[rev-vdW-DF2] bare GaN(10-10) surface, band of the rock of CH3 bonded to N (the 2nd highest in wavenumber of 3 such; one mode per cell) at the reacting site after the step SiMe3(NMe2) → SiMe3* + NMe2*, supercell cross-section 1.0 nm² (remark: not checked against measurements; the product may have lower forms): IIR per cell (E ⊥ surface) = 0.0 km/mol
[HISS] zinc-blende GaAs in F-43m, interstitial N, net spin 0 μB at charge +1 and 1 μB at charge 0, in a metastable form at charge +1 (remark: such values missed their lab check): E(q = +1, Req of q = 0) − E(q = +1, Req of q = +1) = 0.12 eV, dimensionless Huang–Rhys coupling constant S for the defect relaxing in charge state +1 from its charge 0 geometry = 4.9, effective phonon energy ħΩ in charge state +1, along the +1/0 configuration coordinate = 23 meV, E(q = 0, Req of q = +1) − E(q = 0, Req of q = 0) = 0.14 eV, dimensionless Huang–Rhys coupling constant S for the defect relaxing in charge state 0 from its charge +1 geometry = 5.2, effective phonon energy ħΩ in charge state 0, along the +1/0 configuration coordinate = 25 meV
[HSE06] HfO2 in Pca21, Zr on Hf's site, charge -1, spin 1/2, about C1 symmetry, nucleus: O with 3 Hf at 2.03 to 2.16 Å, 3.54 Å from the atom with the most spin (remark: the electron may be partly the host's own): smallest-magnitude principal value of the ¹⁷O hyperfine tensor = -17.9 MHz, intermediate-magnitude principal value of the ¹⁷O hyperfine tensor = -18.0 MHz, principal component of A(¹⁷O) with the largest absolute value = -29.3 MHz, core-polarization contribution to the ¹⁷O isotropic hyperfine coupling constant = 2.61 MHz
[DD-PBE0 on HSE06 geometries] ordered Hf0.5Zr0.5O2 in Pc, W substitutional on Hf adjacent to a La substitutional on Hf (W_Hf–La_Hf), polar orthorhombic phase, Hf and Zr in alternate (001) planes, charge -2, spin 3/2, about C1 symmetry, nucleus: Zr with 7 O at 2.08 to 2.22 Å, 3.43 Å from the atom with the most spin (remark: not checked against measurements; the sign means little, as η is near 1): CQ(⁹¹Zr) = -19.0 MHz
[HSE06] In replacing P near the interface between pseudomorphic In0.5Ga0.5As and the InP(001) substrate, 8.1 Å into the InP from interface 1, at a site bonded to 4 In, Fermi level at the VBM of In0.5Ga0.5As, against tetragonal In and black P (remark: one site in one model; a hybrid's energy for a metal is a doubtful reference; not checked against measurements): formation energy of the defect with charge q = +1 = 2.88 eV, formation energy of the defect with charge q = 0 = 3.02 eV, formation energy of the defect with charge q = -1 = 3.49 eV, formation energy of the defect with charge q = -2 = 4.37 eV
[harmonic transition-state theory on RPBE//rev-vdW-DF2] reaction Co(acac)2* → Co(acac)* + acac* on Si-terminated CoSi2(111) precovered with 2.7 N(CH3)2 per nm², 1.49 nm² cell, acac: acetylacetonate (remark: may be too fast, as any rise to the separated fragments isn't counted): log₁₀ of the reaction probability per gas-surface collision at 300 °C, without blocking by the layer = -17.0
[LAK on r2SCAN geometries] amorphous In-Zn oxide (In:Zn = 2:1), metal atom (of those within 4 Å) whose 1s level changes most at an O vacancy (charge +2) (remark: such values missed their lab check; a learned potential made the glass; some sites include a lasting rearrangement of the glass): mean absolute ⁶⁷Zn NQCC (C_Q) across 11 sites where that atom is Zn = 37.7 MHz, minimum magnitude of the ⁶⁷Zn quadrupolar coupling constant C_Q over 11 sites where that atom is Zn = 13.5 MHz, max abs(C_Q) of ⁶⁷Zn over 11 sites where the atom is Zn = 60.8 MHz, site-to-site variation in the absolute ⁶⁷Zn quadrupole coupling constant C_Q (1σ, 11 zinc sites) = 16.8 MHz, ⟨abs(C_Q)⟩ of ⁶⁷Zn over 5 sites bonded to 3 O = 52.3 MHz, ⟨abs(C_Q)⟩ of ⁶⁷Zn over 5 sites bonded to 4 O = 27.6 MHz
[HSE06 on r2SCAN geometries] amorphous indium zinc oxide with an atomic In:Zn ratio of 1:3, O atom (bonded to 1 In and 3 Zn; 3.88 Å from the defect) at an O vacancy holding one H (charge +1; as H on metal; the missing O was bonded to 1 In and 3 Zn; nearest metals Zn at 1.7 Å, Zn at 2.2 Å, In at 2.2 Å, Zn at 2.5 Å and Zn at 3.2 Å) (remark: such values missed their lab check; a learned potential made the glass): oxygen-17 quadrupolar coupling C_Q = -2.28 MHz
[rev-vdW-DF2] dissociation of adsorbed HCHO into adsorbed HCO and H on the Si/Ti-terminated Ti5Si3(0001) surface (remark: the program warned about an electronic state): r(C···H) of the scissile bond in the transition structure = 1.75 Å, ν‡ (magnitude of the imaginary frequency, fixed slab) = 747 cm^-1, Q_ads^TS (Bader, net) = -1.66 e, change in forward activation energy on including zero-point energy = -0.16 eV
[HSE06] rutile GeO2, B substitutional on O (B_O), Δμi = 0 for all elements, relative to the elemental phases (remark: not checked against measurements): E_f(q = +3, EF = E_VBM) = -2.62 eV
[DD-PBE0 on HSE06 geometries] diamond-cubic Ge in Fd-3m, P–vacancy pair (Vac_Ge–P_Ge), at the measured lattice, charge 0, spin 1/2, about Cs symmetry, nucleus: Ge with 4 Ge at 2.45 to 2.46 Å, 4.16 Å from the atom with the most spin (remark: probably depends on the cell's size; sensitive to the k-mesh; rough, as it's sensitive to the k-mesh; the isotropic part lacks core polarization): isotropic ⁷³Ge hyperfine constant = -5.56 MHz, anisotropic ⁷³Ge hyperfine coupling constant b (A∥ = a + 2b) = -1.95 MHz
[r2SCAN] H interstitial in amorphous In-W-O (In:W = 14:1) (remark: a learned potential made the glass; not checked against measurements; in r2SCAN it would probably ionise first at most sites): site-to-site standard deviation of the lowest H hopping barrier, metal-to-metal hops, q = -1 = 0.36 eV